Compound  Space group  Theory  Calculated energy gap [eV]
tetragonal Sr2OTe  P4/nmm, no. 129  HSE  2.80